formula	symmetry	theory	result
C19H16N2O4	P1	r²SCAN+rVV10	second-order elastic constant C44 3.9 GPa; second-order elastic constant C55 9.1 GPa; second-order elastic constant C66 5.9 GPa; second-order elastic constant C14 0.7 GPa; second-order elastic constant C15 0.4 GPa; second-order elastic constant C16 0.0 GPa
Bi2GdO4At	P4/mmm	r2SCAN meta-GGA	n(Bi 6p) per atom summed over filled states 1.5; barycentre of the filled part of the Bi 6p band referenced to the valence band edge Ev -4.25 eV; n(O 2p) per atom summed over filled states 5.0; barycentre of the filled part of the O 2p band referenced to the valence band edge Ev -3.27 eV; n(At 6p) per atom summed over filled states 5.4; barycentre of the filled part of the At 6p band referenced to the valence band edge Ev -1.78 eV
C12H16N2NiO8	P-1	r²SCAN+rVV10 shifted to the HSE06 gap	direct absorption edge (α = 1 μm⁻¹) 4.13 eV; calculated absorption onset relative to the band gap 0.09 eV; direct absorption edge (α = 10 μm⁻¹) 4.56 eV; direct-transition absorption coefficient α(589 nm) 0.00 per μm; ideal solar cell efficiency for a 0.5 μm thick absorber with direct absorption only 0.0 %
FeMn3P2	Pmc2_1	r2SCAN meta-GGA	NN Fe–P separation 2.25 Å; NN Mn–P separation 2.27 Å
Co2LaCaGe4	Amm2	r2SCAN meta-GGA	electric field gradient Vzz at Ca 0.79 ×10²¹ V/m²; EFG asymmetry parameter η at the Ca site 0.40; magnitude of the Ca quadrupole coupling constant 0.779 MHz; highest NQR transition frequency for Ca 0.164 MHz; electric field gradient Vzz at La 4.13 ×10²¹ V/m²; EFG asymmetry parameter η at the La site 0.73
AuPt2Ca6	Immm	r2SCAN meta-GGA	average QTAIM atomic volume of Ca 16.9 Å3; average QTAIM atomic volume of Pt 52.3 Å3; average QTAIM atomic volume of Au 53.1 Å3
ReK3ClF6	P4/mbm	r2SCAN meta-GGA	NN Re–F separation 1.96 Å; NN K–F separation 2.86 Å; NN K–Cl separation 3.00 Å
Cu4ScY2Si4	Immm	r2SCAN meta-GGA	electric field gradient Vzz at Y 3.24 ×10²¹ V/m²; EFG asymmetry parameter η at the Y site 0.15; electric field gradient Vzz at Sc 1.74 ×10²¹ V/m²; EFG asymmetry parameter η at the Sc site 0.66; magnitude of the Sc quadrupole coupling constant 9.24 MHz; highest NQR transition frequency for Sc 1.89 MHz
V2CaO5	Cmcm	r²SCAN+U	heat of formation -2.75 eV per atom
Ba2Hg(BO3)2	C2/m	r²SCAN shifted to the HSE06 gap	refractive index extrapolated to infinite wavelength 1.86; clamped-ion dielectric permittivity ε(∞) 3.46; optical constant n at 589 nm 1.90; long-wavelength birefringence 0.060; Δn at 589 nm 0.075; Abbe no. 34
Ir2MoTa	P4/mmm	r2SCAN meta-GGA	shear modulus 150 GPa; Young modulus 387 GPa; Poisson ratio (ν) 0.29; calculated density 18 g/cm³; bulk modulus of elasticity 313 GPa; universal elastic anisotropy index 0.87
Sn4PtPdSr2	Amm2	r2SCAN meta-GGA	ε2^inter(0.5 eV) 36; ε2^inter(0.75 eV) 26; ε2^inter(1 eV) 19; ε2^inter(1.25 eV) 14; ε2^inter(1.5 eV) 13; ε2^inter(2 eV) 14
Co2NbMg	Fm-3m	r2SCAN meta-GGA	perceptual lightness L* 80; a* -1; color parameter b* 0.00; chroma in the CIE L*a*b* colour space 1
HfIn	C2/m	r2SCAN meta-GGA	worst-axis resistivity scaling figure of merit ρ0 × λ 21.8 ×10⁻¹⁶ Ω m²
La8Po3O8Se	P4/mmm	r2SCAN meta-GGA	average Bader charge of La 2.01 e; average Bader charge of Po -1.27 e; average Bader charge of O -1.36 e; average Bader charge of Se -1.40 e
LiPbLuSe3	C2/m	r2SCAN meta-GGA	average QTAIM atomic volume of Li 4.0 Å3; average QTAIM atomic volume of Pb 25.4 Å3; average QTAIM atomic volume of Lu 14.6 Å3; average QTAIM atomic volume of Se 34.6 Å3